Calculated properties

Within DD-PBE0 on HSE06 geometries, Ti$_{Al}$ in AlN (charge -1, spin 1, about C3v symmetry, nucleus: Al with 4 N at 1.84 to 1.92 Å, 3.22 Å from the atom with the most spin, mean of 3 alike) (remark: the isotropic part lacks core polarization) is found to have an isotropic ²⁷Al hyperfine coupling a of 2.57 MHz and an axial ²⁷Al hyperfine coupling b (A∥ = a + 2b) of -0.30 MHz. Within r2SCAN+rVV10, the band of the Ge-H stretch of GeH bonded to three Ge (one mode per cell) beside the reacting site before the step PH3(g) → PH2* + H* (at two bonded surface atoms (bare Ge and bare Ge)) on otherwise H-covered Ge(110) (1.4 nm² cell) (remark: not checked against measurements) is found to have an infrared intensity (per cell, field normal to the surface) of 17 km/mol. Within RPBE//rev-vdW-DF2, Si$_{2}$Cl$_{6}$* dissociation to 2 SiCl$_{3}$* on the Si termination of CoSi$_{2}$(111), precovered with 8.1 Cl per nm² (surface cell area 1.12 nm²) (remark: the barrier may be too high, as the path starts above the reactants' lowest state; the layer rearranges into a higher form than its reference, and a lower one may exist; only an estimate, as no saddle converged; the clean surface's value is doubtful; further bonds break past the saddle) is found to have an energy of the transition state less that on the clean surface, both relative to the gas of 6.22 eV. Within rev-vdW-DF2, the reaction SiI2OCH(CH3)2* → CH3CH(CH3)O* + SiI2* on Si/Ti-terminated C54-TiSi2(131) (axes a < b < c) (remark: further bonds break past the saddle) is found to have a O-Si distance in the transition state (breaking bond) of 2.51 Å, a magnitude of the transition state's imaginary frequency (rigid slab) of 142 cm-1, a net Bader charge on the adsorbate in the transition state of -0.86 e and a zero-point correction to the forward barrier of -0.03 eV. The W vacancy at the ⟨100⟩ edge dislocation in W (No. 229) (b = ⟨100⟩, ξ ∥ ⟨011⟩, (011) glide plane, defect repeated periodically every 8.9 Å along the line) was studied in RPBE on PBEsol geometries (remark: the same calculation in r2SCAN missed its lab check), where its binding energy to the dislocation (positive if they attract) equals 2.63 eV. Within HSE06 on r2SCAN geometries, a Zn atom (bonded to 4 O; 2.73 Å from the defect) at interstitial H (charge -1; as a hydroxyl; nearest metals Ga at 2.4 Å, Zn at 2.5 Å, Zn at 2.7 Å, Ga at 3.2 Å and Ga at 3.2 Å) in amorphous Ga-Zn oxide (Ga:Zn = 2:1) (remark: such values missed their lab check; a learned potential made the glass; metals trap two of the electrons) is found to have a quadrupole coupling C_Q of ⁶⁷Zn of 7.9 MHz. The reaction Si-O + H2 → Si-H + H-O of one molecule with one Si-O bond in low-density amorphous SiO$_{2}$ network (one typical bond, r = 1.61 Å, θ(Si–O–Si) = 146°, nearest neighbors of attacked Si: 4 O, of leaving O: 2 Si) was studied in r2SCAN+rVV10 (remark: the glass is a bond-switching model), where its zero-point correction to the energy of the molecule beside the bond before it reacts (relative to the free gas and the empty glass) equals 0.08 eV. N on O's site with added H near the interface of amorphous Al2O3 on amorphous InGa3Zn2O8 (0.2 Å into the amorphous InGa3Zn2O8 from interface 1) was studied in HSE06 (remark: one site in one model; a metastable level; the glass itself may hold the carrier; the passivant doesn't stay bonded at the defect; a nearby site is lower; a lower state of another sort isn't counted; includes a wider rearrangement of the stack; its depth differs with its charge; this method missed its lab check), where its transition level above valence band of amorphous InGa3Zn2O8 (+3/+2) equals 2.27 eV. Within LDA, Sr$_{5}$Ti$_{4}$O$_{13}$ in the Ruddlesden-Popper structure with 1 substitutional Zr on the Ti sublattice per 2-formula-unit cell (at zero stress, C2 phase, undistorted RP axes with a ≤ b) (remark: not checked against measurements) is found to have a lattice constant a of 3.865 Å, a lattice constant b of 3.865 Å, a lattice constant c of 35.823 Å, a volume per formula unit of 267.55 Å³ and a mean bond angle at the anions that join octahedra of 172.6 degrees. Cleavage through a sheet of Sc on Al sites in the (01-12) plane of Al2O3 (R-3c) (corundum-type structure, 2.05 Sc per nm² or 1 per 2 primitive cells of the plane, neutral cell, cut between atomic planes 1.35 Å apart, with O outermost on both sides) was studied in r2SCAN, where its rigid separation energy (at a rigid opening of 2.2 Å) equals 4.498 J/m² and its rigid separation energy (rigidly separated, far apart) equals 4.734 J/m². polar orthorhombic Hf$_{0.5}$Zr$_{0.5}$O$_{2}$ (space group Pca2_1) with 9.38% of the cations replaced by Sc and 9.38% by V (zero pressure, single Hf$_{13}$Zr$_{13}$Sc$_{3}$V$_{3}$O$_{64}$ SQS realization, uniform (no nucleation or domain walls) switching via Pbcm with through-plane O displacement past the cations) was studied in HSE06 on r2SCAN+rVV10 geometries, where its calculated band gap (at the transition state) equals 3.15 eV. the reaction Ir(cod)(Cp)* + O* → Ir(cyclo[CCH$_{2}$CH$_{2}$CHCHCH$_{2}$CH$_{2}$CH])(Cp)* + OH* on Ir(211) (cod: 1,5-cyclooctadiene) was studied in RPBE//rev-vdW-DF2 (remark: an adsorbate's ring lies on the surface, and has nearly left its metal; the barrier may be far too high, as the path may not begin at the reactant's lowest pose), where its activation barrier from the separately adsorbed reactants equals 2.34 eV. Within ωB97M-V//ωB97X-D3(BJ), the gas-phase dissociation MoO2Cl2(thf)⁻ (in loosely held pieces) → MoO2Cl(thf)⁻ (as loosely held pieces) + Cl (thf: tetrahydrofuran) (remark: not checked against measurements; a ground state's spin is unsure) is found to have a dissociation energy at 0 K of 4.32 eV. Within r2SCAN+rVV10, the band of the O-H stretch of OH bonded to Ga and In (one mode per cell) at the reacting site before the step O-HfCl3* + H2O → O-HfCl2(OH)* + HCl (earlier: HfCl4 binds at O-H and loses Cl as HCl) on amorphous InGaZnO$_{4}$ with 6.9 OH/nm² (cell area 1.2 nm²) (remark: such values missed their lab check in r2SCAN+rVV10; one small patch, and a learned potential made the glass; other bonds also changed, which the equation doesn't show) is found to have a harmonic wavenumber of 3763 cm-1, an anharmonic wavenumber (Morse estimate) of 3578 cm-1 and a harmonic wavenumber with D in place of H of 2740 cm-1. the ligand exchange [VO(C$_{6}$H$_{5}$O$_{2}$)(OH)(H$_{2}$O)$_{2}$]⁺ + C$_{6}$H$_{6}$O$_{2}$ → [VO(C$_{6}$H$_{5}$O$_{2}$)$_{2}$(H$_{2}$O)$_{2}$]⁺ + H$_{2}$O in water (ligand, in any protonation state: catecholate) was studied in r2SCAN-D4/SMD//B3LYP-D4 with no outer waters (remark: not checked against measurements, and ωB97M-V/SMD's mean absolute error on binding constants is 9.3 log units), where its log10 of the equilibrium constant at 25 °C equals 1.2. N on O's site in cubic Sc2O3 (Ia-3) (net spin 1 μB at charge +2 and 0 μB at charge +1) was studied in HISS (remark: such values missed their lab check), where its relaxation energy (charge +2, from the geometry of charge +1) equals 1.44 eV, its Huang Rhys factor (charge +2, from the geometry of charge +1) equals 23, its effective phonon energy (charge +2, along the +2/+1 configuration coordinate) equals 60 meV, its relaxation energy (charge +1, from the geometry of charge +2) equals 1.39 eV, its Huang Rhys factor (charge +1, from the geometry of charge +2) equals 23 and its effective phonon energy (charge +1, along the +2/+1 configuration coordinate) equals 55 meV.